{"formula": "hexagonal Ta2BP", "sg": "No. 194", "case": "(11-20)-oriented surface, 8.3 Å thick", "xc": "MGGAC", "work function [eV]": 4.33}
{"formula": "La5NiTe2", "sg": "Pbam", "case": "(100) surface, 12.1 Å film", "xc": "r²SCAN", "work function [eV]": 2.74}
{"formula": "intermetallic Sc2PtPdGa4", "case": "(010) film, thickness ≈ 8 Å, indices referred to the ordered cell, Al substituted for the outermost Ga", "xc": "GGA-PBEsol", "work function [eV]": 4.42}
{"formula": "monoclinic intermetallic PtPd5", "sg": "No. 12", "case": "(010)-oriented surface, 4.1 Å thick", "xc": "HSE", "work function [eV]": 4.62}
{"formula": "HfAuAg", "sg": "P4/nmm", "case": "(100) surface, 8.6 Å film", "xc": "TM", "work function [eV]": 3.79}
{"formula": "intermetallic Ca2RhZn3", "case": "(10-10) film, thickness ≈ 9 Å, indices referred to the ordered cell, Ba substituted for the outermost Ca", "xc": "GGA-PBEsol", "work function [eV]": 1.97}
{"formula": "vanadium palladium telluride VPdTe4", "case": "Cr dopant on a vanadium site in a sheet, substitution level 1/6", "xc": "r²SCAN", "remark": "doubtful", "work function [eV]": 4.93}
{"formula": "CaScTiPt2", "sg": "I-4m2", "case": "(100) surface, 13.1 Å film", "xc": "rev-vdW-DF2", "work function [eV]": 3.43}
{"formula": "orthorhombic zirconium boride Zr3B4", "sg": "No. 71", "case": "(010)-oriented surface, 8.8 Å thick", "xc": "SOGGA", "work function [eV]": 4.10}
{"formula": "tetragonal intermetallic RhPt", "sg": "No. 129", "case": "(100)-oriented surface, 10.9 Å thick", "xc": "GGA-PBEsol", "work function [eV]": 5.02}
{"formula": "tetragonal intermetallic Ta4FeZn", "sg": "No. 124", "case": "(101)-oriented surface, 5.8 Å thick", "xc": "HSE", "work function [eV]": 4.37}
{"formula": "HfZr2Rh3", "sg": "Immm", "case": "(001) surface, 14.9 Å film", "xc": "SCAN+rVV10", "work function [eV]": 4.06}